Compound & Symmetry & Case & Method & Remark & Result & observed \\
\hline
AuNi$_{2}$Sn & Fm$\bar{3}$m, no. 225 & - & rSCAN & - & volume 14.4 Å³ per atom & - \\
alpha-SSn & Pnma, no. 62 & +3% biaxial strain parallel to (100) & GW (G₀W₀@PBE) & doubtful & computed band gap 1.39 eV & unstrained SSn (Pnma): band gap = 1.06 eV (single crystal, 300 K, indirect, XPS and IPES) \\
CdPbSe$_{2}$ & R$\bar{3}$m, no. 166 & - & SevenNet-0 (machine-learned potential) & without LO-TO splitting & highest zone-center phonon frequency 158 cm⁻¹ & - \\
Bi$_{4}$Se$_{3}$Te$_{3}$ & Cm, no. 8 & - & PBE+D3(BJ) & - & mean distance from the Bi site to its first shell of neighbours 2.982 Å & - \\